crystal, symmetry, case, method, volume [Å³/atom]
stannite CdCu2SiTe4, "I-42m, no. 121", +1.5% biaxial strain parallel to (001), DFT-r2SCAN, 28
K2ZrRuO6, Amm2, -, DFT-PBEsol, 15
trigonal Hf2CN4, "P-3m1, no. 164", -, r²SCANh+SOC, 12
monoclinic Sr2AsBr, "C2/m, no. 12", -, DFT-r2SCAN, 33